With rev-vdW-DF2//r²SCAN+rVV10, we obtain for the etch step (*O)(*Si)(*SiF)SiF + HF(g) → (*O)(*Si)SiF2 + *SiHF (HF breaking the Si-Si dimer bond; O inserted in one of its back bonds) on F-terminated Si(100)-(2×1) (one F per dimer atom) (periodic slab with a lateral area of 1.18 nm²) (remark: r2SCAN+rVV10 missed its lab check on barriers) a forward barrier from the adsorbed state of 1.43 eV, a transition-state energy relative to the separated reactants of 1.13 eV and a back-reaction barrier of 2.89 eV.